Calculated properties

amorphous Ga-Zn oxide (Ga:Zn = 1:1), O atom (bonded to 1 Ga and 2 Zn at 1.82 to 1.93 Å), defect-free, quenched sample 5; HSE06 on r2SCAN geometries (remark: such values missed their lab check; a learned potential made the glass; the sign means little, as η is near 1); quadrupole coupling C_Q of ¹⁷O: -4.03 MHz
amorphous In-Ga oxide (In:Ga = 2:1), O atom (bonded to 3 In; 3.34 Å from the defect) at an O vacancy holding one H (charge +1; as H on metal; the missing O was bonded to 2 In and 1 Ga; nearest metals Ga at 2.0 Å, In at 2.1 Å, In at 2.2 Å, In at 3.4 Å and In at 3.6 Å); LAK on r2SCAN geometries (remark: such values missed their lab check; a learned potential made the glass; includes a lasting rearrangement of the glass); quadrupole coupling C_Q of ¹⁷O: 3.84 MHz
amorphous In-Ga-Zn oxide (In:Ga:Zn = 2:3:1), O atom (bonded to 1 In, 1 Ga and 1 Zn; 3.49 Å from the defect) at an O vacancy holding two H (charge 0; as two H on metals; the missing O was bonded to 1 In and 2 Ga; nearest metals Ga at 2.0 Å, In at 2.1 Å, Ga at 2.5 Å, In at 3.0 Å and Ga at 3.4 Å); HSE06 on r2SCAN geometries (remark: such values missed their lab check; a learned potential made the glass); quadrupole coupling C_Q of ¹⁷O: 4.52 MHz
amorphous In-Zn oxide (In:Zn = 1:1), O atom (bonded to 2 In and 2 Zn; 3.19 Å from the defect) at an O vacancy holding one H (charge +1; as H on metal; the missing O was bonded to 1 In and 3 Zn; nearest metals Zn at 2.0 Å, In at 2.2 Å, Zn at 2.3 Å, In at 3.0 Å and Zn at 3.1 Å); r2SCAN (remark: such values missed their lab check; a learned potential made the glass; includes a lasting rearrangement of the glass); quadrupole coupling C_Q of ¹⁷O: 2.28 MHz; field-gradient asymmetry η: 0.29
a-In–Ga–Zn–O with cation ratio In:Ga:Zn = 1:4:1, O atom (bonded to 3 Ga and 1 Zn; 3.47 Å from the defect) at an O vacancy (charge 0; the missing O was bonded to 1 In, 1 Ga and 2 Zn; nearest metals Zn at 1.7 Å, In at 1.7 Å, Zn at 1.8 Å, Ga at 2.4 Å and Ga at 3.6 Å); r2SCAN (remark: such values missed their lab check; a learned potential made the glass); quadrupole coupling C_Q of ¹⁷O: -3.01 MHz; field-gradient asymmetry η: 0.51
amorphous ternary oxide containing indium and gallium in a mole ratio of 1 to 1, O atom (neighbours Ga at 1.97 Å (which has 5 O), In at 2.08 Å (5 O), In at 2.14 Å (5 O), In at 2.33 Å (7 O); 3.69 Å from the defect) at interstitial H (charge -1; as H on metal; nearest metals Ga at 1.8 Å, In at 1.9 Å, In at 3.0 Å, In at 3.6 Å and In at 3.7 Å); HSE06 on r2SCAN geometries (remark: such values missed their lab check; a learned potential made the glass; usually not the lowest form at this charge; includes a lasting rearrangement of the glass); quadrupole coupling C_Q of ¹⁷O: 2.91 MHz; field-gradient asymmetry η: 0.63
amorphous ternary oxide containing indium and zinc in a mole ratio of 1 to 3, O atom (bonded to 2 In and 2 Zn; 2.56 Å from the defect) at two interstitial H from a split H2 (charge 0; as one H on metal and a hydroxyl; the metals nearest to either H are Zn at 1.6 Å, Zn at 1.7 Å, Zn at 2.5 Å, Zn at 2.5 Å and In at 2.7 Å); r2SCAN (remark: such values missed their lab check; a learned potential made the glass; includes a lasting rearrangement of the glass); quadrupole coupling C_Q of ¹⁷O: 5.64 MHz; field-gradient asymmetry η: 0.50
a-In–Ga–Zn–O with cation ratio In:Ga:Zn = 1:1:2, O atom (bonded to 2 In and 2 Zn; 3.87 Å from the defect) at an O vacancy holding two H (charge +2; as one H on metal and a hydroxyl; the missing O was bonded to 2 In and 2 Zn; nearest metals Zn at 1.9 Å, In at 2.2 Å, In at 2.5 Å, Zn at 2.6 Å and Ga at 3.3 Å); LAK on r2SCAN geometries (remark: such values missed their lab check; a learned potential made the glass); quadrupole coupling C_Q of ¹⁷O: -2.11 MHz
a-In–Ga–Zn–O with cation ratio In:Ga:Zn = 5:1:6, O atom (bonded to 3 In and 1 Zn at 1.95 to 2.44 Å), melt-quench model no. 7, without defects; HSE06 on r2SCAN geometries (remark: such values missed their lab check; a learned potential made the glass); quadrupole coupling C_Q of ¹⁷O: 4.03 MHz
amorphous In-Ga oxide (In:Ga = 3:1), O atom (bonded to 4 In; 3.18 Å from the defect) at an O vacancy holding one H (charge +1; as H on metal; the missing O was bonded to 3 In; nearest metals In at 2.2 Å, In at 2.5 Å, In at 2.6 Å, In at 2.8 Å and Ga at 3.0 Å); r2SCAN (remark: such values missed their lab check; a learned potential made the glass); quadrupole coupling C_Q of ¹⁷O: 3.94 MHz; field-gradient asymmetry η: 0.41
amorphous In-Ga-Zn oxide (In:Ga:Zn = 3:1:1), O atom (bonded to 4 In at 2.10 to 2.19 Å), defect-free, quenched sample 5; r2SCAN (remark: such values missed their lab check; a learned potential made the glass); quadrupole coupling C_Q of ¹⁷O: -1.34 MHz; field-gradient asymmetry η: 0.63
amorphous ternary oxide containing indium and gallium in a mole ratio of 1 to 2, O atom (bonded to 1 In and 2 Ga at 1.86 to 2.06 Å), melt-quench model no. 4, without defects; HSE06 on r2SCAN geometries (remark: such values missed their lab check; a learned potential made the glass); quadrupole coupling C_Q of ¹⁷O: 4.72 MHz
amorphous In-Zn oxide (In:Zn = 5:1), O atom (bonded to 3 In at 2.05 to 2.11 Å), defect-free, quenched sample 7; HSE06 on r2SCAN geometries (remark: such values missed their lab check; a learned potential made the glass); quadrupole coupling C_Q of ¹⁷O: 5.90 MHz
amorphous In-Ga-Zn oxide (In:Ga:Zn = 1:2:1), O atom (bonded to 2 In and 2 Zn at 2.00 to 2.33 Å), defect-free, quenched sample 6; HSE06 on r2SCAN geometries (remark: such values missed their lab check; a learned potential made the glass); quadrupole coupling C_Q of ¹⁷O: 1.81 MHz
amorphous In-Zn oxide (In:Zn = 1:2), O atom (bonded to 4 Zn; 2.95 Å from the defect) at interstitial H (charge -1; as a hydroxyl; nearest metals Zn at 2.2 Å, Zn at 2.4 Å, Zn at 2.5 Å, Zn at 2.5 Å and Zn at 2.6 Å); HSE06 on r2SCAN geometries (remark: such values missed their lab check; a learned potential made the glass; it may ionize in a larger cell; metals trap two of the electrons, and in HSE06 such forms are almost never as stable as charge +1; includes a lasting rearrangement of the glass); quadrupole coupling C_Q of ¹⁷O: -2.61 MHz
amorphous ternary oxide containing indium and gallium in a mole ratio of 1 to 5, O atom (neighbours Ga at 1.90 Å (which has 4 O), Ga at 1.91 Å (4 O), In at 2.12 Å (5 O); 2.14 Å from the defect) at an O vacancy holding one H (charge +1; as H on metal; the missing O was bonded to 1 In and 2 Ga; nearest metals Ga at 1.7 Å, Ga at 1.8 Å, In at 2.6 Å, Ga at 3.3 Å and In at 3.7 Å); HSE06 on r2SCAN geometries (remark: such values missed their lab check; a learned potential made the glass); quadrupole coupling C_Q of ¹⁷O: 7.02 MHz; field-gradient asymmetry η: 0.29
amorphous ternary oxide containing gallium and zinc in a mole ratio of 5 to 1, O atom (bonded to 4 Ga at 1.86 to 2.18 Å), melt-quench model no. 4, without defects; r2SCAN (remark: such values missed their lab check; a learned potential made the glass); quadrupole coupling C_Q of ¹⁷O: 3.28 MHz; field-gradient asymmetry η: 0.57
a-InGaZnO4 model prepared by cooling at 3 K/ps, O atom (bonded to 2 In, 1 Ga and 1 Zn; to 1 In, 1 Ga and 1 Zn without the defect; 3.04 Å from the defect) at an O vacancy with one H 3.6 Å away (charge -1; as H on metal; the missing O was bonded to 2 In and 1 Zn; the metals nearest to the vacant site are Zn at 1.4 Å, Ga at 1.5 Å, In at 2.4 Å, Zn at 2.9 Å and Zn at 3.5 Å); LAK on r2SCAN geometries (remark: such values missed their lab check; a learned potential made the glass; metals trap two of the electrons, and in HSE06 such forms are almost never as stable as charge +1; the sign means little, as η is near 1); quadrupole coupling C_Q of ¹⁷O: -3.21 MHz
amorphous ternary oxide containing indium and zinc in a mole ratio of 2 to 1, O atom (bonded to 3 In at 2.14 to 2.18 Å), melt-quench model no. 7, without defects; HSE06 on r2SCAN geometries (remark: such values missed their lab check; a learned potential made the glass); quadrupole coupling C_Q of ¹⁷O: 4.60 MHz
a-In–Ga–Zn–O with cation ratio In:Ga:Zn = 3:2:1, O atom (bonded to 1 In, 1 Ga and 1 Zn; 3.40 Å from the defect) at an O vacancy holding two H (charge +2; as one H on metal and a hydroxyl; the missing O was bonded to 1 In, 1 Ga and 1 Zn; nearest metals Zn at 1.9 Å, Ga at 1.9 Å, In at 2.3 Å, Ga at 3.3 Å and In at 3.7 Å); HSE06 on r2SCAN geometries (remark: such values missed their lab check; a learned potential made the glass); quadrupole coupling C_Q of ¹⁷O: 5.13 MHz
a-In–Ga–Zn–O with cation ratio In:Ga:Zn = 2:1:3, O atom (bonded to 2 In and 1 Ga at 1.85 to 2.15 Å), melt-quench model no. 3, without defects; r2SCAN (remark: such values missed their lab check; a learned potential made the glass); quadrupole coupling C_Q of ¹⁷O: 4.19 MHz; field-gradient asymmetry η: 0.49
amorphous ternary oxide containing gallium and zinc in a mole ratio of 1 to 2, O atom (bonded to 1 Ga and 3 Zn; 2.74 Å from the defect) at interstitial H (charge -1; as H on metal; nearest metals Zn at 1.6 Å, Zn at 1.7 Å, Zn at 2.0 Å, Zn at 2.7 Å and Zn at 3.4 Å); HSE06 on r2SCAN geometries (remark: such values missed their lab check; a learned potential made the glass; usually not the lowest form at this charge); quadrupole coupling C_Q of ¹⁷O: -3.23 MHz
a-In–Ga–Zn–O with cation ratio In:Ga:Zn = 2:1:1, O atom (bonded to 1 In, 2 Ga and 1 Zn at 1.96 to 2.16 Å), melt-quench model no. 8, without defects; r2SCAN (remark: such values missed their lab check; a learned potential made the glass; the sign means little, as η is near 1); quadrupole coupling C_Q of ¹⁷O: -1.42 MHz; field-gradient asymmetry η: 0.95
amorphous Ga-Zn oxide (Ga:Zn = 2:1), O atom (bonded to 2 Ga and 2 Zn; 2.82 Å from the defect) at an O vacancy (charge +2; the missing O was bonded to 2 Ga and 1 Zn; nearest metals Zn at 2.4 Å, Ga at 2.5 Å, Ga at 2.8 Å, Ga at 2.9 Å and Zn at 3.3 Å); LAK on r2SCAN geometries (remark: such values missed their lab check; a learned potential made the glass); quadrupole coupling C_Q of ¹⁷O: -2.24 MHz
a-In–Ga–Zn–O with cation ratio In:Ga:Zn = 1:3:2, O atom (bonded to 1 In and 2 Ga; 2.17 Å from the defect) at interstitial H (charge +1; as a hydroxyl; nearest metals Zn at 2.4 Å, In at 2.5 Å, Zn at 2.6 Å, Ga at 2.8 Å and Zn at 3.5 Å); LAK on r2SCAN geometries (remark: such values missed their lab check; a learned potential made the glass); quadrupole coupling C_Q of ¹⁷O: 4.69 MHz
a-In–Ga–Zn–O with cation ratio In:Ga:Zn = 3:1:2, O atom (bonded to 1 In, 1 Ga and 1 Zn; 3.44 Å from the defect) at an O vacancy with one H 4.0 Å away (charge -1; as H on metal; the missing O was bonded to 2 In and 2 Zn; the metals nearest to the vacant site are In at 1.3 Å, In at 1.7 Å, In at 2.8 Å, Zn at 3.8 Å and Ga at 3.8 Å); r2SCAN (remark: such values missed their lab check; a learned potential made the glass; metals trap two of the electrons, and in HSE06 such forms are almost never as stable as charge +1); quadrupole coupling C_Q of ¹⁷O: 5.93 MHz; field-gradient asymmetry η: 0.77
a-In–Ga–Zn–O with cation ratio In:Ga:Zn = 4:2:3, O atom (neighbours In at 2.08 Å (which has 5 O), Zn at 2.17 Å (4 O), In at 2.17 Å (5 O), In at 2.23 Å (6 O); 2.51 Å from the defect) at an O vacancy (charge 0; the missing O was bonded to 1 In, 1 Ga and 2 Zn; nearest metals Ga at 1.5 Å, Zn at 1.7 Å, Zn at 2.1 Å, In at 2.4 Å and Zn at 3.4 Å); r2SCAN (remark: such values missed their lab check; a learned potential made the glass; the sign means little, as η is near 1); quadrupole coupling C_Q of ¹⁷O: -2.15 MHz; field-gradient asymmetry η: 1
amorphous ternary oxide containing indium and zinc in a mole ratio of 1 to 5, O atom (bonded to 4 Zn; 3.93 Å from the defect) at interstitial H (charge -1; as a hydroxyl; nearest metals Zn at 2.5 Å, Zn at 2.6 Å, Zn at 2.6 Å, Zn at 2.7 Å and In at 2.7 Å); HSE06 on r2SCAN geometries (remark: such values missed their lab check; a learned potential made the glass; it may ionize in a larger cell; metals trap two of the electrons, and in HSE06 such forms are almost never as stable as charge +1; includes a lasting rearrangement of the glass; the sign means little, as η is near 1); quadrupole coupling C_Q of ¹⁷O: 3.05 MHz
a-In–Ga–Zn–O with cation ratio In:Ga:Zn = 2:1:2, O atom (bonded to 1 In and 2 Ga; 2.79 Å from the defect) at two interstitial H from a split H2 (charge 0; as one H on metal and a hydroxyl; the metals nearest to either H are In at 1.9 Å, Zn at 2.4 Å, Zn at 2.4 Å, Zn at 2.5 Å and Zn at 2.5 Å); LAK on r2SCAN geometries (remark: such values missed their lab check; a learned potential made the glass; the sign means little, as η is near 1); quadrupole coupling C_Q of ¹⁷O: -4.66 MHz